## Sc2AgAl (P4/mmm), lattice fixed to that of Sc2CuAl
LAK results
N(E) within ~0.2 eV of E_F: 0.532 states/eV per atom
average Fermi velocity: 3.899 10⁵ m/s

## BaLaZn2Si2 (P-3m1), -1% biaxial strain in the (0001) plane
r²SCAN+D3(BJ)-ATM+SOC results
N(E) within ~0.2 eV of E_F: 0.529 states/eV per atom
strain energy: 2.378 meV per atom
average in-plane stress (tensile positive): -1.617 GPa

## TiPdCuIn (F-43m)
DFT (LDA) results
N(E) within ~0.2 eV of E_F: 0.478 states/eV per atom
average Fermi velocity: 3.370 10⁵ m/s

## Ti3Mo (Immm)
r²SCAN+SOC results
N(E) within ~0.2 eV of E_F: 1.187 states/eV per atom
average Fermi velocity: 2.804 10⁵ m/s

## TaPt2SSe5 (P3m1), at 2 GPa
HSE06+D3(BJ) results
N(E) within ~0.2 eV of E_F: 0.234 states/eV per atom

## Hf2ZnN (R-3m)
DFT-PBEsol results
N(E) within ~0.2 eV of E_F: 0.417 states/eV per atom
average Fermi velocity: 4.471 10⁵ m/s
G_Hill: 89.68 GPa
Hill-averaged Young's modulus: 225.2 GPa
elastic constant C11: 305.1 GPa
elastic constant C12: 65.26 GPa

## Hf3W3Ge2Si (P-62m), lattice fixed to that of Ti3W3Ge2Si
DFT (LDA) results
N(E) within ~0.2 eV of E_F: 0.828 states/eV per atom

## Al4P3Sb (R3m), -1.2% uniaxial strain along [0001]
SOGGA results
N(E) within ~0.2 eV of E_F: 0.066 states/eV per atom
strain energy: 1.271 meV per atom
stress along the uniaxial loading direction (positive for tension): -1.498 GPa

## IrCuZnGa (I-4m2)
DFT (LDA) results
N(E) within ~0.2 eV of E_F: 0.301 states/eV per atom
average Fermi velocity: 7.286 10⁵ m/s

## Ta2Ti2Ir3Rh (Fmmm)
DFT-PBEsol results
N(E) within ~0.2 eV of E_F: 0.944 states/eV per atom
G_Hill: 86.32 GPa
Hill-averaged Young's modulus: 233.4 GPa
Poisson's ratio (Hill): 0.352
v_L (polycrystal): 4.922 km/s
polycrystalline shear wave velocity: 2.351 km/s

## Y2AsTe (R-3m)
r²SCAN-L results
N(E) within ~0.2 eV of E_F: 0.392 states/eV per atom
average Fermi velocity: 5.853 10⁵ m/s

## ScV2N (Cmmm)
DFT-HSE06 results
N(E) within ~0.2 eV of E_F: 0.455 states/eV per atom
average Fermi velocity: 4.330 10⁵ m/s
G_Hill: 100.8 GPa
Hill-averaged Young's modulus: 252.3 GPa
Poisson's ratio (Hill): 0.252
v_L (polycrystal): 7.672 km/s

## Ni2GaZn (P6_3/mmc)
DFT-HSE06 results
N(E) within ~0.2 eV of E_F: 0.453 states/eV per atom

## BaSrGa2Sn2 (P4mm), lattice fixed to that of BaSrGa2Al2
r²SCAN+SOC results
N(E) within ~0.2 eV of E_F: 0.642 states/eV per atom

## AuInTe4 (C2/m), biaxial ε_∥ = +3%, (001) plane
DFT-r2SCAN results
remark: doubtful: the cell's symmetry or starting geometry may have kept it from a lower structure
N(E) within ~0.2 eV of E_F: 0.569 states/eV per atom
strain energy: 50.68 meV per atom
average in-plane stress (tensile positive): 3.046 GPa

## ordered CdS0.75Se0.25 (I4/mmm), +2% uniaxial strain parallel to [100]
DFT-PBEsol results
N(E) within ~0.2 eV of E_F: 0.172 states/eV per atom
strain energy: 2.525 meV per atom
stress along the uniaxial loading direction (positive for tension): 1.936 GPa

## La2Y2Ge2O (I4/mmm), lattice fixed to that of La2Y2Sn2O
r²SCAN-L results
remark: doubtful: the average over energy may be far from the value at the Fermi level itself, and can even change the other way
N(E) within ~0.2 eV of E_F: 1.094 states/eV per atom

## AgCu2SbTe4 (I-42m)
DFT-PBEsol results
N(E) within ~0.2 eV of E_F: 0.277 states/eV per atom

## PdNiIn (P4/nmm)
DFT (LDA) results
N(E) within ~0.2 eV of E_F: 0.596 states/eV per atom

## V3Nb3Pt2 (R32), lattice fixed to that of Ta3Nb3Pt2
BLYP results
N(E) within ~0.2 eV of E_F: 1.378 states/eV per atom
spin polarization P close to the Fermi level: 23.18 %
highest spin moment of any atom: 0.454 Bohr magnetons

## Y2NiN2 (I4/mmm)
OFR2 results
N(E) within ~0.2 eV of E_F: 0.223 states/eV per atom

## Ti4NiAg (Cmmm), on the lattice of Ti4PdAg
WC results
N(E) within ~0.2 eV of E_F: 0.700 states/eV per atom

## PbSi3Ge4 (R3m), -2.25% biaxial strain in the (0001) plane, other dimensions held
LAK results
N(E) within ~0.2 eV of E_F: 0.133 states/eV per atom

## Gd3GaO (Pm-3m), -3.6% uniaxial strain parallel to [001]
PBEsol+U results
remark: not the ground state
N(E) within ~0.2 eV of E_F: 0.499 states/eV per atom
spin polarization P close to the Fermi level: 28.52 %
highest spin moment of any atom: 6.991 Bohr magnetons
strain energy: 13.40 meV per atom
stress along the uniaxial loading direction (positive for tension): -5.896 GPa